DFT results

ZrSi2 (zirconium disilicide) (space group Cmcm) / PBEsol on r2SCAN geometries / formation enthalpy: -0.8 eV/atom; vs expt.: formation enthalpy = -159.4 kJ/mol (orthorhombic, 298 K)